Computed values

## tetragonal CuIn2PS2 (space group I-4m2)
GGA-PBE results
calculated Eg: 0.00 eV